First-principles data

| formula | symmetry | theory | electron effective mass [m0] |
|---|---|---|---|
| Cs$_{2}$SrHgCl$_{6}$ | Fm$\bar{3}$m, #225 | LDA | 0.39 |